DFT results

[r2SCAN ΔSCF on r2SCAN+rVV10 geometries] hydroxylated monoclinic (-111) HfO2 with surface densities of 2.3 × 10¹⁴ cm⁻² terminal OH, 2.3 × 10¹⁴ cm⁻² bridging OH and 2.3 × 10¹⁴ cm⁻² H2O, O atom (bonded to Ru; one of 2 alike) of intact adsorbed RuO4, surface coverage 0.76 nm⁻² (remark: not checked against measurements; a bond of the surface opens): initial-state term of ΔEB(O 1s) relative to O attached to Ru in RuO4 gas = -0.84 eV
[PBEsol ΔSCF on HSE06 geometries] amorphous SiO2 on amorphous InGaZnO4, O atom (bonded to 1 H at 1.01 Å, 2 In at 2.12 to 2.19 Å and 1 W at 2.37 Å; bonded to the added H and W; 6.0 Å into the amorphous InGaZnO4 from the other interface) at W on Ga's site with added H (charge +3; spin moment 1 μB; 6.8 Å into the amorphous InGaZnO4 from the interface) in a stack (remark: atoms' shifts narrowly missed their lab check; one small model of the interface; includes a wider rearrangement of the stack; an unsure alignment): O 1s initial-state shift referenced to the same atom without the defect = 1.70 eV, ΔEB^final(O 1s), screening term only, vs. the same atom without the defect = 0.44 eV
[r2SCAN ΔSCF on r2SCAN+rVV10 geometries] Si(100)-2×1 surface saturated with H–Si–Si–OH dimers, all oriented the same way within a row, O atom (in a molecule with no bond to the surface; bonded to H and C; donating an H bond to O) of intact adsorbed CF3COOH, surface coverage 0.85 nm⁻² (remark: not checked against measurements; the surface is metastable, as it has a lower form; at best metastable, as a reacted form is lower): initial-state term of the O 1s core-level binding-energy shift relative to O with H and C neighbours in gaseous CF3COOH = -0.79 eV